DFT results

Calculations on Pd10NbTa (C2/m) with PBEsol yield a bulk modulus B of 215 GPa.

With r2SCAN, we obtain for Ga2S2Te (I41md) (under biaxial strain of +0.75% in the (110) plane) an E(ε) − E(0) of 0.526 meV atom⁻¹ and an average in-plane stress (σ_xx + σ_yy)/2 (tensile > 0) of 0.428 GPa.

With r2SCAN, we obtain for Pb4S2SeTe (P4mm) a heat of formation of -0.60 eV atom⁻¹.

With HSE12s, we obtain for La2RhPd (P4/mmm) a DOS within ~0.2 eV of E_F of 0.556 states/eV per atom.